According to PBE0-D3(BJ)//ωB97X-D3(BJ), the gas-phase ligand exchange Al(CH3CH(CH3)O)(CH3)2 + SiCl(CH3)3 → Al(CH3)2Cl + Si(CH3)3(OCH(CH3)2) (remark: not checked against measurements) has an enthalpy of activation at 298 K (singlet pathway, from separated reactants) of -15.5 kJ mol⁻¹.
According to r²SCAN-D4/SMD//B3LYP-D4, the aqueous cleavage of the Zn-O bond of Zn(OH)(H2O)2-OSn(OH)3 (a cluster model of an oxide of In, Ga, Zn or Sn, such as IGZO or ITO) by water (3 further explicit waters, in pure water, hydrolysis) (remark: this method missed its lab check; the metal has fewer neighbors than in many solids, so may react far more easily than its film; the metal may hold too few waters; ωB97M-V's barriers on metals are below measured ones; forms with a further bridge, which can be much lower, were left out) has a Gibbs free energy barrier at 25 °C (largest rise from the reactants or any preceding minimum) of 33.8 kJ mol⁻¹ and a log10 k (Eyring, per bond, k in s⁻¹, 25 °C, pure water) of 6.9.